Computed values

formula; symmetry; case; theory; remark; result
bare AlN(10-10); -; band of the Mo-O stretch of O bonded to Mo (one mode per cell) at the reacting site after the step MoO2Cl2 → MoO2Cl* + Cl*, 0.9 nm² cell; r²SCAN+rVV10; the product may have lower forms; harmonic wavenumber 1023 cm-1
CH3N adsorbed on the (10-12) facet of NbSi2 with Si as the terminating layer; -; -; rev-vdW-DF2; this method missed its lab check; formation energy (against CH4(g), NH3(g) and H2(g)) -0.16 eV
antipolar o-HfO2 (Pbca) with Ti substituted at 6.25% of the cation sites; -; on a (111) polar-phase template at +2% epitaxial strain, in its own energetically favored orientation, one Hf30Ti2O64 quasirandom configuration; r²SCAN; not checked against measurements; "shortest edge of the pseudocubic cell 5.040 Å; middle edge of the pseudocubic cell 5.088 Å; longest edge of the pseudocubic cell 5.267 Å"
[Cr(NH3)(OH)(H2O)4]²⁺ complex in water; -; quartet state, octahedral geometry; B3LYP-D4/C-PCM with 12 explicit outer waters; -; "mean bond length from Cr to ammonia 2.071 Å; mean bond length from Cr to hydroxide 1.924 Å; mean bond length from Cr to water 2.022 Å; number of hydrogen bonds donated to the outer waters 9; number of hydrogen bonds accepted from the outer waters 3"
freestanding HfO2 membrane with (101) faces and 5 cation layers, derived from the tetragonal P42/nmc polymorph; -; indices based on a 3.6 × 3.6 × 5.2 Å unit cell, 1×2 in-plane supercell, no adsorbates; PBEsol on r²SCAN+rVV10 geometries; "not checked against measurements; it may have no barrier to the lower form; only metastable"; "surface energy (mean of both faces) 1.22 J/m²; energy relative to the bulk monoclinic (P21/c) phase 476.3 meV per cation; magnitude of the difference between its faces' vacuum levels 0.01 eV"
reactant adduct in the vapor-phase ligand-exchange step RhF6 + AlH3 → RhHF5 + AlH2F; -; spin-3/2 state; PW6B95-D3(BJ)//ωB97X-D3(BJ); not checked against measurements; enthalpy at 298 K relative to the separated reactants -461.5 kJ/mol
BH2N(C(CH3)(NCH(CH3)2))(CH(CH3)2) on Cu(111); -; -; detailed balance with unit sticking on rev-vdW-DF2; this method missed its lab check on binding energies; "log10 of the desorption rate constant in s⁻¹ (200 °C) 9.1; log10 of the desorption rate constant in s⁻¹ (300 °C) 10.9; log10 of the desorption rate constant in s⁻¹ (400 °C) 12.2"
shorted PbTiO3 FeCAP (P4mm phase, (001) orientation) with SrO-terminated SrRuO3(001) on both sides; -; 17 cation planes thick, ending in TiO2, cubic perovskite SrRuO3 strained to fit the film, abrupt single-domain model, with Zr in place of all the outermost cations at its top interface, polarized toward the top interface, at the interface that the polarization points away from; r²SCAN+rVV10; not checked against measurements; "areal density of contacts from the film's Ti to the electrode's Sr 26.6 per nm²; shortest length of contacts from the film's Ti to the electrode's Sr 3.36 Å; mean length of contacts from the film's Ti to the electrode's Sr 3.36 Å; areal density of contacts from the film's Pb to the electrode's Sr 6.6 per nm²; shortest length of contacts from the film's Pb to the electrode's Sr 4.04 Å; mean length of contacts from the film's Pb to the electrode's Sr 4.04 Å"
CH3C(C)CH2 adsorbed on the (110) facet of Al3Ti with Al as the terminating layer; -; -; rev-vdW-DF2; this method missed its lab check; formation energy (against CH4(g) and H2(g)) 3.80 eV
ZnCl2 adsorbed on Ni(111); -; -; detailed balance with unit sticking on RPBE//rev-vdW-DF2; "the same calculation in rev-vdW-DF2 missed its lab check on binding energies; some starts fell apart, so it may be short-lived"; "log10 of the desorption rate constant in s⁻¹ (200 °C) 10.1; log10 of the desorption rate constant in s⁻¹ (300 °C) 11.0; log10 of the desorption rate constant in s⁻¹ (400 °C) 11.6"
pristine (001) facet of C54-type TiSi2; -; Al atom (bonded to 3 Cl, and to 2 Si and 2 Ti of the surface) of intact adsorbed AlCl3, at a coverage of 0.64/nm²; r²SCAN on r²SCAN+rVV10 geometries; "the thin slab distorts; the surface is metastable, as it has a lower form; at best metastable, as a reacted form is lower; a bond of the surface opens"; "Bader charge of Al (ground state) 2.03 e; Bader charge of Al (with the core hole, counting its charge) 1.15 e; adsorbate's gain of Bader electrons with the core hole (which overstates the charge transfer) 1.60"
bare (0001) face of cobalt; -; "reaction [C6H5N]H* + MoO2Cl2 → [C6H5N]MoOCl2(OH)* at a full inhibitor layer of aniline (bound by aniline → C6H6N* + ½ H2; 2.0 per nm²), less one molecule per cell,, 10 Pa gas pressure, 1.47 nm² cell"; transition-state theory on rev-vdW-DF2//r²SCAN+rVV10; "not checked against measurements; a higher saddle may lie on the way; an upper limit; with estimated vibrations"; log10 of the reaction probability per collision (400 °C) 0.0
single Cr atom on freestanding pristine monolayer InSe; -; transition-state structure for through-plane migration across the sheet; r²SCAN+rVV10; the top is a crossing of two electronic states; "distance from the sheet's mid-plane 1.06 Å; Bader charge of Cr 0.68 e; Hirshfeld moment of Cr 3.97 μB; net spin moment 4 μB; shortest Cr-Se distance 2.70 Å; shortest Cr-In distance 2.72 Å"
a-InGaZnO4 at a low density of 5.53 g/cm³; -; "Zn atom (bonded to 4 O; 2.54 Å from the defect) at interstitial H (charge -1; as H on metal; nearest metals Zn at 1.6 Å, Zn at 1.7 Å, Zn at 2.5 Å, Zn at 2.9 Å and Zn at 3.1 Å)"; LAK on r²SCAN geometries; "such values missed their lab check; a learned potential made the glass; usually not the lowest form at this charge; includes a lasting rearrangement of the glass; the sign means little, as η is near 1"; quadrupole coupling C_Q of ⁶⁷Zn -26.9 MHz
In-Ga-Zn oxide (amorphous, 3:1:2 metal atomic ratio); -; In atom (bonded to 5 O at 2.06 to 2.29 Å), non-defective cell, melt-quench realization 1; HSE06 on r²SCAN geometries; "such values missed their lab check, which had only other elements; a learned potential made the glass"; quadrupole coupling C_Q of ¹¹⁵In -255 MHz
GaN; P63mc; ordered alloy with Fe on 1 of 8 Ga sites, wurtzite structure, neutral Ga7FeN8 cell of symmetry P3m1; r²SCAN; -; "mean lattice constant a (of the host's cell) 3.193 Å; mean lattice constant c (of the host's cell) 5.196 Å; magnetic moment of Fe 3.90 μB; volume change per Fe atom (from the pure host) 0.8 Å³"
the gas-phase dissociative electron attachment e⁻ + InF2Br → InFBr⁻ + F; -; -; CCSD(T)//ωB97X-D3(BJ); not checked against measurements; thermochemical threshold energy at 0 K 1.18 eV
the gas-phase ion-pair formation e⁻ + ZnMe(SH) → ZnMe⁺ + SH⁻ + e⁻; -; -; PBE0-D3(BJ)//ωB97X-D3(BJ); not checked against measurements; thermochemical threshold energy at 0 K 8.76 eV
Si(001)-(2×1):Cl at an in-plane strain of +1.5%; -; "reaction Ge (second layer) + Si (top layer) → Ge (top layer) + Si (second layer) (direct exchange between the top two layers; the two bonded atoms swap places directly, with no adatom or vacancy to help), surface cell area 2.44 nm²"; RPBE//r²SCAN+rVV10; not checked against measurements; reaction energy 0.29 eV
Dy-doped anatase TiO2 with 2 Dy substituting for Ti and 1 oxygen vacancy per 16 formula units; -; most favorable arrangement found, P1 symmetry, no external stress, a ≤ b in the ideal anatase frame; PBEsol on r²SCAN+rVV10 geometries; "not checked against measurements; the anatase cell is probably only metastable"; "mean Born effective charge of Ti along a 6.22 e; mean Born effective charge of Ti along b 5.84 e; mean Born effective charge of Ti along c 5.35 e; mean Born effective charge of Dy along a 4.29 e; mean Born effective charge of Dy along b 3.92 e; mean Born effective charge of Dy along c 4.41 e"
germanium (Ge); Fd-3m; bismuth replacing germanium at the intrinsic stacking fault on the (111) plane, charge state +1; HSE06 on r²SCAN geometries (VASP); not checked against measurements; segregation energy (on the site nearest the fault plane, negative if bound) -0.067 eV
nickel monoaluminide (NiAl); Pm-3m; gallium on a nickel site at an antiphase domain boundary lying on (110), fault vector 1/2[1-11], slid laterally off the ideal configuration; r²SCAN; -; "distance from Ga to its nearest atom (on the site nearest the fault plane) 2.484 Å; Bader charge of Ga (far from the fault) -1.26 e; distance from Ga to its nearest atom (far from the fault) 2.576 Å; relaxation volume (far from the fault) 6.3 Å³"
molybdenum complex Mo(cyclo-CCHCHCHCHCH)(CO)3 adsorbed on the (110) face of Mo; -; -; r²SCAN+rVV10//rev-vdW-DF2; the same calculation in rev-vdW-DF2 missed its lab check; formation energy (against Mo(s), CH4(g), H2O(g) and H2(g)) 8.72 eV
wz-AlN:Ca,Si with 12.5% Ca and 12.5% Si as percentages of all cation sites; -; stress-free, Al36Ca6Si6N48 SQS supercell, one configuration, monodomain; DFT-LDA; the same calculation in r2SCAN+rVV10 missed its lab check; "piezoelectric constant d33 7.4 pm/V; piezoelectric constant d31 -3.1 pm/V; piezoelectric constant d15 -4.4 pm/V; piezoelectric constant d33,f of a clamped film (along c) 5.12 pm/V"
In-Ga-Zn oxide (amorphous, 5:1:3 metal atomic ratio); -; "13 non-hydroxyl O atoms (those within 4 Å of the defect) at interstitial H (charge -1; as a hydroxyl; nearest metals Ga at 2.4 Å, Ga at 2.5 Å, In at 2.6 Å, Zn at 3.0 Å and In at 3.1 Å)"; r²SCAN; "not checked against measurements; a learned potential made the glass; it may ionize in a larger cell; metals trap two of the electrons, and in HSE06 such forms are almost never as stable as charge +1; includes a lasting rearrangement of the glass; without the cell's charged background, about 0.2 eV higher per unit of positive charge"; mean initial-state O 1s binding-energy shift (relative to the same atoms without the defect) 0.09 eV
In-Ga-Zn oxide (amorphous, 2:1:1 metal atomic ratio); -; "O atom (bonded to 4 In; 2.91 Å from the defect) at an O vacancy holding one H (charge -1; as H on metal; the missing O was bonded to 3 In and 1 Zn; nearest metals Zn at 1.8 Å, In at 2.2 Å, In at 2.7 Å, In at 2.8 Å and In at 3.4 Å)"; LAK on r²SCAN geometries; "such values missed their lab check; a learned potential made the glass; it may ionize in a larger cell; metals trap two of the electrons, and in HSE06 such forms are almost never as stable as charge +1"; quadrupole coupling C_Q of ¹⁷O 2.28 MHz
reaction Ru(C2H5)Cp(CO)2(g) + 16 H2O(g) → Ru(s) + 9 CO2(g) + 21 H2(g); -; -; r²SCAN+rVV10//rev-vdW-DF2; this method missed its lab check, putting depositions too far uphill; "electronic reaction energy 8.38 eV; reaction free energy with each gas at 1 bar (200 °C) -1.77 eV; reaction free energy with each gas at 1 bar (300 °C) -3.12 eV; reaction free energy with each gas at 1 bar (400 °C) -4.52 eV"
isolated B⁰–As⁰ atom pair; -; As → B (at rest), vs. E_lab, classical scattering on the repulsive part of V(r), lowest state found; scalar-relativistic r²SCAN; not checked against measurements; "nuclear stopping cross section (at 793 eV) 370 eV Å²; nuclear stopping cross section (at 2379 eV) 592 eV Å²; nuclear stopping cross section (at 7931 eV) 902 eV Å²; nuclear stopping cross section (at 23792 eV) 1080 eV Å²"
dried amorphous SiO2, with strained, exposed Si and 1.4 free OH per nm²; -; RuO4 adsorbed, 1.45 nm² cell; r²SCAN+rVV10; "one patch of a glass that a learned potential made; the slab has a lower form"; "change in the cell's dipole moment on adsorption (positive if its positive end points outward) 0.26 e Å; zero-point correction to the adsorption energy 0.03 eV; harmonic entropy of adsorption (250 °C, 1 bar) -167 J/(mol K)"
gas-phase reaction SiH3CH2CHCH2 → SiH3CHCHCH2 + H; -; -; r²SCAN-D4//PBE0-D3(BJ); not checked against measurements; reaction enthalpy at 298 K 329.9 kJ/mol
CHOH(ads) → COH(ads) + H(ads) on Si-terminated tetragonal WSi2(112); -; -; RPBE//rev-vdW-DF2; "not checked against measurements; the surface itself rearranges"; reaction energy (each species adsorbed separately) 0.02 eV
Ta2Be; I4/mcm; r2SCAN-relaxed structure; LAK; -; "product ρλ of resistivity and mean free path (constant mean free path, along a) 15.1 ×10⁻¹⁶ Ω m²; product ρλ of resistivity and mean free path (constant mean free path, along c) 10.3 ×10⁻¹⁶ Ω m²; product ρλ of resistivity and mean free path (constant mean free path, from the conductivity's mean over directions) 13.1 ×10⁻¹⁶ Ω m²"